Simulation summary

When the step cyclo[CH(SiI3)CHCHCHCH]* → (C5H5)* + SiI3* on Mo/Si-terminated tetragonal MoSi2(110) is calculated with RPBE//rev-vdW-DF2 (remark: not checked against measurements), the reaction energy for separately adsorbed reactants and products is -0.41 eV. When a Zn atom (bonded to 4 O; 3.70 Å from the defect) at an O vacancy (charge 0; the missing O was bonded to 2 Ga and 1 Zn; nearest metals Zn at 1.5 Å, Ga at 1.6 Å, Ga at 2.5 Å, Zn at 3.0 Å and Ga at 3.3 Å) in amorphous gallium-zinc oxide (1:1 Ga:Zn) is calculated with LAK on r²SCAN geometries (remark: such values missed their lab check; a learned potential made the glass), the ⁶⁷Zn quadrupolar coupling constant C_Q is 19.5 MHz. When a short-circuited Mo(110)/wurtzite Al0.67Sc0.33N(0001)/Mo(110) capacitor (8 cation planes thick, ordered alloy with zigzag chains of the rarer cation, bcc Mo strained to fit the film, abrupt single-domain model, with Nb in place of the metal of the electrode's first plane at its top interface, at the top electrode) is calculated with PBEsol with a finer k-mesh on r²SCAN+rVV10 geometries (remark: the same calculation in r2SCAN+rVV10 missed its lab check; includes any change in the interface's bonding), the change in electron Schottky barrier height on polarization reversal (P away from minus toward the electrode) is -0.62 eV. When an O atom (neighbours Ga at 2.01 Å (which has 4 O), In at 2.17 Å (5 O), In at 2.19 Å (6 O), In at 2.22 Å (5 O); 1.63 Å from the defect) at an O vacancy (charge +2; the missing O was bonded to 4 In; nearest metals In at 2.1 Å, In at 2.2 Å, In at 2.2 Å, In at 2.2 Å and Ga at 3.4 Å) in amorphous indium-gallium oxide (1:1 In:Ga) is calculated with r2SCAN (remark: not checked against measurements; a learned potential made the glass; without the cell's charged background, about 0.2 eV higher per unit of positive charge; with the core hole its sign may differ), the initial-state chemical shift of the O 1s binding energy from its mean in the defect-free film is 0.80 eV and the initial-state O 1s core-level binding energy shift relative to the same atom in the defect-free structure is 0.97 eV. We ran rev-vdW-DF2 on the reaction Ir(C2H4)2(Cp)* → Ir(C2H4)(Cp)* + C2H4* on Ir(111) precovered with 3.7 NH per nm² (A = 1.61 nm²) (remark: this method missed its lab check on clean surfaces' barriers; the layer has a lower arrangement that the search missed; the search may have missed a lower arrangement of the layer; a lower path, on which other bonds change too, may exist; DFT didn't follow the whole path) and found that its barrier height from the adsorbed reactant to the transition state is 1.89 eV and its ETS − E(gas-phase reactant) is 0.95 eV. We ran RPBE//r²SCAN+rVV10 on the reaction HCl(g) → HCl(surface, split or whole) on germanium (110) surface, fully hydrogen-terminated with one H per top Ge atom, after adsorbing 1.5 HCl per nm² (cell area 1.36 nm²) (remark: r2SCAN+rVV10 missed its lab check on metals; a rebuilt layer, which a real surface needn't reach) and found that its mean reaction energy between zero coverage and this coverage is 0.08 eV and its mean energy change of the reaction on going from 0.7 nm⁻² to this coverage is -0.07 eV. We ran HSE06 on r²SCAN geometries on an H atom (neighbours Ga at 1.66 Å (which has 4 O), In at 1.99 Å (4 O); nearest O at 2.56 and 2.69 Å) at an O vacancy holding one H (charge +1; as H on metal; the missing O was bonded to 2 In and 1 Ga; nearest metals Ga at 1.8 Å, In at 2.1 Å, In at 2.6 Å, In at 3.2 Å and In at 3.7 Å) in amorphous In-Ga-Zn oxide (In:Ga:Zn = 3:1:1) (remark: such values missed their lab check, which had only other elements; a learned potential made the glass) and found that its ²H quadrupole coupling C_Q (eQV_zz/h) is 0.057 MHz and its EFG tensor asymmetry is 0.52. We ran r²SCAN+rVV10 on rescaled r²SCAN geometries on the F interstitial (F_{i}) in Nb2N [P-31m, #162] (minimum-energy position, for HF decomposing to dissolved F and free H2) (remark: not checked against measurements) and found that its solution energy without ZPE correction is 1.87 eV and its solution energy including r2SCAN zero-point energy is 1.84 eV. When monoclinic (P21/c) Hf0.5Zr0.5O2 with Sr on 6.25% of the cation sites and compensating vacancies on 3.12% of the O sites (clamped to the polar phase's (001) plane at +2% biaxial strain, in its own lowest orientation, one quasi-random Hf15Zr15Sr2O62 cell) is calculated with r²SCAN+rVV10 (remark: not checked against measurements), the ΔE relative to the polar Pca2_1 film is -37.3 meV per formula unit. We ran HSE06 on r²SCAN geometries on an O atom (bonded to 3 Ga; 3.41 Å from the defect) at interstitial H (charge -1; as a hydroxyl; nearest metals Ga at 2.4 Å, Zn at 2.5 Å, Ga at 2.7 Å, Zn at 2.8 Å and Ga at 2.9 Å) in amorphous gallium-zinc oxide (2:1 Ga:Zn) (remark: such values missed their lab check; a learned potential made the glass; metals trap two of the electrons; includes a lasting rearrangement of the glass) and found that its ¹⁷O quadrupolar coupling constant C_Q is 5.42 MHz. We ran DD-RSH-CAM + a hydrogenic model with r²SCAN's band mass on the Na interstitial (Na_{i}) in MgZn3Se4 [P-43m, #215] (ordered alloy) (remark: a lower state may be missing; this method missed its lab check) and found that its (+/0) donor level above the valence band is 3.34 eV and its (+/0) donor level below the conduction band is 0.03 eV. We ran r²SCAN molecular dynamics on one impact of a neutral 5 eV H atom on bare MgO(100) (incident along the normal, aimed at a point 0.1 Å from the highest Mg atom, on a line that passes 0.10 Å from Mg at the top and 0.09 Å from O 2.1 Å below the top, slab at 0 K, depths below the host's highest atom, negative above it) (remark: one trajectory, not a mean) and found that its potential energy change ΔV at 12.7 fs along the trajectory is -0.06 eV, its potential energy change ΔV at 14.8 fs along the trajectory is 0.01 eV, its potential energy change ΔV at 17 fs along the trajectory is 0.15 eV and its potential energy change ΔV at 58.4 fs along the trajectory is 0.22 eV. We ran RPBE-D3//r²SCAN+rVV10 on BF3 adsorbed on bare monoclinic HfO2(001) (coverage 0.95 per nm², reacted: split into BF2 (on Hf and O) and F (on Hf), 1 B-F bond opened) (remark: not checked against measurements; the surface is metastable, as it has a lower form; other products may be lower) and found that its adsorption energy of the reacted state relative to the gas-phase molecule (negative if exothermic) is -3.15 eV. When the second transition state in the aqueous cleavage of the Si-Si bond of SiF3-SiH2OH (a cluster model of silicon) by water (3 further explicit waters, in pure water, associative path; at this point: Si-Si breaks) is calculated with ωB97M-V/SMD//B3LYP-D4, the bond order (Wiberg) of the Si–Si linkage to the departing fragment is 0.16, the charge of the central Si in Knizia's intrinsic atomic orbital scheme is 2.06 e and the IAO atomic charge on the departing Si atom is 0.16 e. When a Si atom (bonded to 2 Cl, and to O of the surface) of intact adsorbed SiCl2 on Si(100)-(2×1) slab with one OH at the same end of every dimer in a row and one H at the opposite end (θ = 0.85 nm⁻²) is calculated with HSE06 ΔSCF on r²SCAN+rVV10 geometries (remark: not checked against measurements; the surface is metastable, as it has a lower form; at best metastable, as a reacted form is lower), the Si 2p3/2 XPS peak shift in binding energy, referenced to Si with 2 bonded Cl neighbours in SiCl2 vapour is -2.99 eV. We ran PW6B95-D3(BJ)//ωB97X-D3(BJ) on the gas-phase ligand exchange Cu(iPr-amd) + SiH2Cl2 → CuH + SiHCl2N(C(CH3)(NCH(CH3)2))(CH(CH3)2) (iPr-amd: N,N'-diisopropylacetamidinate) (remark: not checked against measurements) and found that its reaction enthalpy ΔHr (298 K) is -33.2 kJ mol⁻¹.